Computed values

the (001) BaPdZn2 surface (space group Cmcm) (3.8-Å-thick slab) was studied in DFT (LDA) (remark: doubtful: it includes the strain energy of another functional's geometry), where its surface energy equals 0.8 J/m².